Simulation summary

amorphous InGaZnO4 (cooled at 270 K/ps), hydroxyl's O at interstitial H (charge +1) by LAK with a full core hole on r2SCAN geometries (remark: such values missed their lab check; a learned potential made the glass; some sites include a lasting rearrangement of the glass) -> maximum signed shift among 36 sites of the O K-edge NEXAFS onset from that of the same atom in the defect-free cell 2.70 eV, standard deviation (1σ) of the O K-edge absorption onset shift over 36 sites 0.42 eV, mean shift of the O K-edge absorption onset for the 7 sites coordinated by 2 In and 1 Zn, relative to the same atom in the defect-free structure 1.95 eV, mean shift of the O K-edge absorption onset for the 4 sites coordinated by 1 In and 1 Ga, relative to the same atom in the defect-free structure 2.12 eV, edge-onset shift of the O K-edge X-ray absorption, same atom with versus without the defect, mean over 6 sites bonded to 1 In, 1 Ga and 1 Zn 1.95 eV, mean shift of the O K-edge absorption onset for the 6 sites coordinated by 1 In and 2 Zn, relative to the same atom in the defect-free structure 1.84 eV